Relaxed structures from a DFT study of the P vacancy at the P core of the 30° Shockley partial in InP (F-43m)

They can include metastable forms and reference structures, such as a clean host or a free molecule. Learned potentials proposed many of the starting structures, and made any amorphous part.

The defect in the dipole's cell (In288P287, charge +1), relaxed in r2SCAN:
575
Lattice="22.3452 -20.4671 0.9988 21.172 20.4671 -0.9253 0 0 16.707" pbc="T T T"
P 13.002 9.788 -0.402
In 27.546 7.206 -0.261
P 27.508 9.766 -0.264
In 15.432 10.631 -0.274
In 29.903 10.629 -0.345
P 17.882 6.379 -0.226
P 25.137 6.366 -0.199
In 20.303 7.215 -0.193
P 20.273 9.772 -0.21
In 22.686 10.605 -0.209
P 15.47 13.193 -0.25
P 22.673 13.165 -0.173
In 17.893 14.043 -0.176
In 25.077 13.972 -0.216
In 25.213 3.81 -0.137
P 17.98 16.6 -0.084
P 25.05 16.555 -0.139
In 20.402 17.468 -0.067
In 15.779 0.434 0.035
In 22.928 0.409 0.024
P 13.409 -0.483 0.142
P 18.284 -3.835 0.21
In 27.996 -2.977 0.235
In 13.534 -3.039 0.298
P 30.531 -7.219 0.394
P 32.982 -3.733 0.367
In 11.166 -6.565 0.486
In 32.952 -6.312 0.484
P 11.201 -4.038 0.502
P 8.726 -7.285 0.614
In 6.302 -3.408 0.656
In 35.424 -2.92 0.846
In 4.589 0.366 0.854
P 43.007 -0.446 1.087
In 40.605 0.428 1.163
P 4.487 2.943 1.244
P 35.639 -0.39 1.278
In 6.861 3.92 1.291
P 6.933 6.45 1.438
In 35.936 3.885 1.515
P 35.973 6.438 1.556
In 9.376 7.238 1.625
P 9.859 -0.646 1.653
P 11.871 2.931 1.736
P 33.53 3.127 1.686
In 31.145 7.28 1.698
P 31.128 9.831 1.726
In 11.803 10.69 1.667
P 14.237 6.384 1.77
P 28.761 6.382 1.822
P 16.653 9.787 1.824
In 26.305 10.607 1.832
In 14.295 3.829 1.855
In 28.826 3.819 1.885
P 21.516 6.37 1.902
In 16.665 7.229 1.854
In 23.93 7.211 1.89
P 23.897 9.771 1.878
In 19.073 10.634 1.879
P 19.097 13.194 1.915
P 26.293 13.173 1.867
In 21.509 14.05 1.933
P 31.271 -0.449 1.975
P 19.169 2.971 1.956
P 26.424 2.966 1.955
In 21.587 3.814 1.969
P 21.592 16.612 2.017
In 23.994 17.502 2.011
P 24.167 -0.443 2.109
In 19.315 0.421 2.128
In 26.571 0.412 2.07
In 21.964 -16.625 2.247
P 16.902 -0.43 2.174
In 12.173 0.427 2.167
P 19.556 -17.481 2.295
P 22.018 -14.066 2.337
In 24.432 -13.215 2.342
In 21.994 -6.394 2.343
P 21.923 -3.839 2.266
In 17.09 -2.982 2.301
In 24.338 -2.993 2.272
In 33.521 0.659 2.329
In 17.204 -13.195 2.397
P 24.45 -10.656 2.375
P 17.202 -10.639 2.427
In 19.611 -9.796 2.378
In 26.866 -9.799 2.422
P 19.581 -7.239 2.361
P 26.857 -7.242 2.388
In 14.748 -6.407 2.449
P 14.692 -3.847 2.412
P 29.234 -3.832 2.357
In 31.656 -2.945 2.392
In 29.279 -6.388 2.462
In 9.954 -3.115 2.497
P 31.735 -10.662 2.567
In 12.373 -9.822 2.564
P 12.348 -7.266 2.607
P 34.17 -7.205 2.6
In 7.519 -6.461 2.713
In 36.605 -6.39 2.826
P 7.537 -3.861 2.771
P 36.671 -3.832 2.915
P 3.2 -0.42 2.939
In 39.118 -3.004 3.009
In 7.967 0.57 2.997
In 0.739 0.429 3.078
P 39.398 -0.456 3.226
In 37.002 0.378 3.347
P 8.149 3.054 3.406
P 37.114 2.962 3.567
P 10.595 6.35 3.743
In 34.776 7.267 3.662
In 10.636 3.78 3.78
In 32.383 3.984 3.801
P 32.346 6.515 3.791
In 13.016 7.238 3.844
P 13.012 9.806 3.776
In 29.919 10.652 3.824
In 27.553 7.226 3.912
P 27.52 9.787 3.912
In 15.438 10.649 3.903
P 15.463 13.211 3.927
P 15.515 2.971 3.978
P 30.038 2.967 3.96
In 17.947 3.816 4.031
In 25.213 3.815 4.036
P 17.882 6.373 3.954
P 25.147 6.374 3.975
In 20.303 7.218 3.986
P 20.282 9.777 3.967
In 22.695 10.624 3.971
P 22.709 13.187 4.008
In 25.113 14.037 3.975
In 17.887 14.051 4.005
In 30.125 0.387 4.103
P 22.807 2.967 4.064
P 17.963 16.609 4.103
P 25.181 16.604 4.059
In 20.381 17.478 4.11
P 20.56 -0.439 4.202
P 27.732 -0.449 4.196
In 15.637 0.426 4.236
In 22.961 0.414 4.186
P 23.18 -17.484 4.325
In 25.597 -16.634 4.324
In 20.712 -2.99 4.348
In 18.335 -16.629 4.391
P 25.648 -14.072 4.428
In 20.804 -13.211 4.428
P 23.208 -7.244 4.439
P 18.306 -3.84 4.382
P 25.561 -3.843 4.381
In 27.983 -2.991 4.42
P 13.185 -0.434 4.371
P 18.396 -14.066 4.472
In 28.052 -13.181 4.519
P 20.816 -10.651 4.464
P 28.093 -10.626 4.527
In 16.001 -9.8 4.527
In 23.23 -9.802 4.459
P 15.969 -7.246 4.521
In 18.374 -6.395 4.451
In 25.626 -6.398 4.466
P 32.997 -3.72 4.541
In 13.463 -2.985 4.479
P 13.6 -10.653 4.62
In 30.523 -9.779 4.636
P 30.537 -7.209 4.571
In 11.114 -6.365 4.673
In 32.958 -6.301 4.659
P 11.041 -3.769 4.702
P 8.726 -7.25 4.792
In 6.404 -2.998 4.917
In 35.466 -2.963 5.015
P 6.747 -0.435 5.006
In 4.292 0.445 5.106
In 33.605 0.653 5.128
P 42.981 -0.432 5.219
In 40.564 0.426 5.336
P 4.461 2.989 5.422
P 35.857 -0.466 5.477
In 6.877 3.864 5.511
P 6.936 6.415 5.604
In 35.962 3.895 5.673
P 35.981 6.446 5.738
In 9.37 7.233 5.804
In 11.8 10.691 5.844
P 11.847 2.899 5.949
P 33.574 3.105 5.857
In 31.138 7.294 5.896
P 31.123 9.843 5.905
In 14.281 3.807 6.047
In 28.814 3.825 6.027
P 14.232 6.369 5.954
P 28.756 6.387 5.995
In 16.661 7.222 6.031
P 16.649 9.782 5.998
In 26.305 10.609 6.01
P 26.294 13.168 6.05
P 19.182 2.973 6.131
P 26.415 2.968 6.129
In 21.596 3.817 6.145
P 21.522 6.372 6.078
In 23.934 7.213 6.064
P 23.898 9.771 6.054
In 19.071 10.627 6.054
P 19.093 13.186 6.087
In 21.504 14.043 6.102
P 31.476 -0.377 6.178
P 21.572 16.603 6.183
In 23.974 17.478 6.156
P 16.948 -0.436 6.281
P 24.138 -0.446 6.3
In 19.349 0.423 6.268
In 26.532 0.413 6.27
In 21.95 -16.623 6.417
P 19.541 -17.482 6.466
P 22.013 -14.065 6.507
In 24.425 -13.206 6.513
P 24.452 -10.647 6.548
P 19.577 -7.236 6.545
In 21.991 -6.395 6.524
P 14.695 -3.854 6.538
P 21.917 -3.839 6.451
P 29.262 -3.807 6.531
In 17.091 -2.988 6.458
In 24.332 -2.995 6.454
In 17.212 -13.189 6.573
P 17.203 -10.634 6.612
In 19.613 -9.793 6.558
In 26.868 -9.785 6.607
P 26.866 -7.227 6.567
In 14.754 -6.411 6.608
In 29.292 -6.368 6.64
In 31.687 -2.9 6.568
In 12.097 0.411 6.579
P 31.733 -10.665 6.743
In 12.373 -9.828 6.702
P 12.354 -7.276 6.702
P 34.166 -7.205 6.777
In 7.516 -6.452 6.904
In 9.92 -3.094 6.934
In 36.601 -6.391 7.015
P 7.522 -3.899 6.989
P 36.658 -3.835 7.122
In 39.097 -2.984 7.195
P 3.027 -0.429 7.159
In 0.626 0.437 7.258
In 7.687 0.477 7.275
P 39.356 -0.434 7.428
In 36.953 0.455 7.59
P 8.096 2.987 7.603
P 9.926 -0.622 7.759
P 37.116 3.011 7.754
In 34.764 7.28 7.839
In 32.371 3.898 7.949
P 10.577 6.339 7.919
In 10.569 3.765 7.963
P 32.355 6.455 7.954
In 13 7.231 8.018
P 13.006 9.8 7.952
In 29.903 10.638 8.006
P 30.002 3 8.125
P 17.892 6.389 8.13
In 27.547 7.208 8.092
P 20.281 9.78 8.145
P 27.511 9.767 8.089
In 15.435 10.638 8.079
In 22.694 10.622 8.146
P 15.467 13.198 8.104
In 25.097 14.027 8.145
In 30.179 0.451 8.209
P 15.552 2.979 8.155
P 22.804 2.964 8.245
In 17.967 3.838 8.204
In 25.213 3.811 8.217
P 25.139 6.368 8.154
In 20.312 7.224 8.162
P 22.694 13.18 8.183
In 17.889 14.045 8.177
P 25.13 16.583 8.226
P 27.782 -0.433 8.343
P 17.964 16.603 8.269
In 20.382 17.471 8.287
P 20.52 -0.434 8.396
In 15.853 0.445 8.394
In 22.929 0.41 8.378
P 23.15 -17.477 8.5
In 25.562 -16.603 8.505
In 20.694 -2.987 8.527
P 13.513 -0.475 8.504
In 18.347 -16.62 8.572
P 18.402 -14.059 8.649
P 25.638 -14.05 8.603
In 20.809 -13.208 8.605
P 20.822 -10.649 8.64
In 23.235 -9.8 8.637
P 23.215 -7.242 8.615
In 18.359 -6.39 8.632
In 25.633 -6.391 8.644
P 18.282 -3.832 8.564
P 25.574 -3.835 8.556
In 27.996 -2.977 8.589
In 28.059 -13.201 8.69
P 28.094 -10.641 8.702
In 15.985 -9.795 8.706
P 15.949 -7.235 8.704
P 30.532 -7.215 8.749
P 32.984 -3.731 8.721
In 13.542 -3.031 8.654
P 13.573 -10.627 8.8
In 30.519 -9.785 8.813
In 11.172 -6.567 8.841
In 32.954 -6.309 8.838
P 11.219 -4.049 8.86
P 8.732 -7.282 8.967
In 6.339 -3.004 9.085
In 35.427 -2.917 9.198
P 6.395 -0.442 9.257
In 4.063 0.478 9.327
P 42.977 -0.44 9.433
In 40.581 0.426 9.508
P 35.653 -0.387 9.627
P 4.41 3.007 9.6
In 6.855 3.843 9.685
P 6.924 6.396 9.79
In 35.938 3.884 9.867
P 35.975 6.438 9.909
P 9.966 -0.629 10.004
P 33.532 3.127 10.038
In 9.359 7.221 9.982
In 31.147 7.277 10.049
In 11.796 10.684 10.022
P 11.887 2.928 10.088
P 14.241 6.389 10.123
P 31.131 9.826 10.073
In 14.297 3.834 10.207
In 28.826 3.819 10.238
P 28.762 6.38 10.175
In 16.667 7.231 10.208
In 23.932 7.213 10.243
P 16.65 9.788 10.178
P 23.899 9.771 10.23
In 19.07 10.63 10.231
In 26.307 10.611 10.182
P 26.302 13.17 10.214
P 31.277 -0.447 10.328
P 19.174 2.973 10.314
P 26.424 2.966 10.309
In 21.59 3.816 10.324
P 21.519 6.372 10.257
P 19.087 13.189 10.268
In 21.498 14.039 10.278
In 23.959 17.462 10.327
In 26.57 0.412 10.425
P 21.557 16.597 10.37
P 16.927 -0.426 10.549
P 24.165 -0.442 10.465
In 12.236 0.416 10.507
In 19.334 0.424 10.493
P 19.54 -17.482 10.647
In 21.942 -16.616 10.6
P 21.921 -3.84 10.62
In 24.336 -2.992 10.626
P 22.012 -14.06 10.689
In 17.207 -13.196 10.749
In 24.425 -13.206 10.701
P 24.448 -10.649 10.731
In 19.612 -9.797 10.731
P 19.58 -7.24 10.715
P 26.857 -7.243 10.745
In 21.994 -6.396 10.697
P 29.235 -3.832 10.711
In 17.092 -2.979 10.659
In 31.657 -2.945 10.746
In 33.53 0.658 10.679
P 17.203 -10.639 10.78
In 26.868 -9.802 10.784
In 14.747 -6.402 10.806
In 29.279 -6.388 10.818
P 14.694 -3.843 10.773
In 9.958 -3.092 10.841
P 31.728 -10.674 10.921
In 12.373 -9.818 10.921
P 12.349 -7.263 10.968
P 34.165 -7.21 10.955
In 7.522 -6.437 11.059
P 7.555 -3.883 11.119
In 36.6 -6.392 11.18
In 7.815 0.427 11.218
P 36.665 -3.833 11.27
In 39.111 -3.002 11.367
P 2.969 -0.448 11.418
In 0.587 0.437 11.501
P 39.405 -0.456 11.593
In 37.007 0.376 11.706
P 8.127 2.929 11.754
P 37.112 2.961 11.923
In 34.777 7.267 12.015
In 10.578 3.738 12.106
P 10.58 6.318 12.09
P 32.346 6.513 12.144
P 13.004 9.792 12.129
In 32.385 3.982 12.154
In 12.997 7.221 12.192
In 29.925 10.635 12.173
P 15.508 2.971 12.335
P 30.039 2.967 12.313
P 17.879 6.371 12.308
P 25.147 6.371 12.328
In 20.3 7.214 12.34
In 27.553 7.222 12.264
P 20.278 9.773 12.32
P 27.521 9.781 12.262
In 15.429 10.641 12.256
In 22.692 10.618 12.32
P 15.455 13.204 12.281
In 25.112 14.026 12.309
P 22.807 2.966 12.419
In 17.941 3.814 12.386
In 25.212 3.814 12.39
P 22.706 13.18 12.354
In 17.879 14.044 12.358
P 25.177 16.588 12.379
P 27.734 -0.449 12.549
In 22.962 0.414 12.546
In 30.128 0.387 12.456
P 17.95 16.603 12.461
In 20.366 17.47 12.468
P 20.562 -0.44 12.57
In 15.636 0.427 12.6
P 23.138 -17.475 12.685
In 18.331 -16.63 12.749
In 25.552 -16.609 12.696
P 18.307 -3.841 12.739
P 25.561 -3.843 12.734
In 20.713 -2.992 12.704
P 13.184 -0.426 12.744
P 18.396 -14.066 12.827
P 25.634 -14.056 12.793
In 20.804 -13.212 12.787
P 20.815 -10.651 12.819
In 23.23 -9.805 12.819
P 23.207 -7.246 12.794
In 18.375 -6.397 12.807
In 25.626 -6.397 12.82
In 13.459 -2.976 12.837
In 27.983 -2.991 12.773
In 28.06 -13.215 12.877
P 28.095 -10.651 12.882
In 16.002 -9.801 12.881
P 15.969 -7.247 12.876
P 30.535 -7.217 12.925
P 32.996 -3.724 12.896
P 13.6 -10.654 12.976
In 30.519 -9.789 12.991
In 11.111 -6.35 13.031
In 32.955 -6.307 13.015
P 8.736 -7.273 13.124
P 11.036 -3.752 13.063
In 6.385 -2.967 13.208
In 35.464 -2.965 13.372
P 6.731 -0.44 13.438
In 4.292 0.405 13.442
In 33.609 0.651 13.481
P 42.942 -0.442 13.662
In 40.538 0.426 13.731
P 35.86 -0.468 13.836
P 4.445 2.959 13.756
In 6.881 3.78 13.856
In 35.962 3.893 14.029
P 6.936 6.352 13.959
P 35.981 6.444 14.092
P 33.573 3.103 14.211
In 9.357 7.208 14.15
In 11.794 10.679 14.198
P 11.803 2.901 14.295
P 14.218 6.358 14.304
P 28.756 6.386 14.349
In 31.14 7.29 14.251
P 31.125 9.838 14.261
In 14.251 3.795 14.396
In 28.815 3.825 14.38
P 21.517 6.367 14.432
In 16.649 7.214 14.382
In 23.931 7.205 14.416
P 16.643 9.775 14.351
P 23.893 9.763 14.406
In 19.065 10.622 14.404
In 26.302 10.593 14.359
P 19.092 13.182 14.438
P 26.287 13.154 14.393
In 21.503 14.039 14.442
In 23.976 17.485 14.449
P 31.478 -0.377 14.53
P 19.175 2.969 14.485
P 26.416 2.967 14.483
In 21.591 3.812 14.499
P 21.578 16.6 14.531
In 19.335 0.419 14.631
In 26.535 0.412 14.624
P 16.929 -0.439 14.651
P 24.141 -0.446 14.657
P 19.532 -17.481 14.828
In 21.941 -16.621 14.786
P 21.919 -3.841 14.806
In 17.09 -2.991 14.814
In 24.333 -2.996 14.808
P 22.01 -14.063 14.871
In 17.212 -13.191 14.928
In 24.425 -13.213 14.888
P 24.451 -10.652 14.91
In 19.613 -9.795 14.913
P 19.579 -7.239 14.9
P 26.866 -7.232 14.918
In 21.992 -6.396 14.878
P 14.693 -3.855 14.894
P 29.261 -3.81 14.884
In 31.685 -2.902 14.921
In 11.998 0.418 14.916
P 17.204 -10.636 14.966
In 26.868 -9.791 14.955
In 14.754 -6.412 14.963
In 29.291 -6.371 14.992
P 31.728 -10.685 15.096
In 12.372 -9.826 15.056
P 12.351 -7.271 15.057
P 34.163 -7.215 15.132
In 7.523 -6.516 15.228
P 7.533 -3.944 15.259
In 9.91 -3.059 15.293
In 36.597 -6.398 15.371
P 36.656 -3.841 15.479
In 39.095 -2.99 15.557
P 3.12 -0.442 15.562
In 0.701 0.431 15.655
P 39.34 -0.439 15.814
In 7.317 0.366 15.924
In 36.942 0.455 15.957
P 8.05 2.898 15.99
P 9.72 -0.589 16.139
P 37.114 3.01 16.112
In 34.763 7.278 16.192
In 10.515 3.733 16.32
In 32.37 3.898 16.303
P 10.562 6.314 16.272
P 32.354 6.455 16.311
In 12.987 7.214 16.37
P 15.529 2.971 16.502
P 30.002 3 16.479
In 30.18 0.452 16.561
P 22.803 2.962 16.598
In 17.951 3.826 16.555
P 20.518 -0.437 16.749
P 27.784 -0.433 16.696
P 23.172 -17.48 16.855
In 25.6 -16.651 16.865
In 18.345 -16.62 16.934
P 25.574 -3.836 16.908
In 20.695 -2.988 16.88
P 18.4 -14.059 17.007
P 25.65 -14.085 16.966
In 20.807 -13.209 16.966
In 28.062 -13.208 17.024
P 20.822 -10.65 16.997
P 28.094 -10.646 17.048
In 23.235 -9.8 16.994
P 23.215 -7.243 16.969
In 18.361 -6.392 16.985
In 25.633 -6.392 16.994
In 15.985 -9.797 17.059
P 15.951 -7.238 17.056
P 13.573 -10.629 17.152
In 30.519 -9.79 17.161
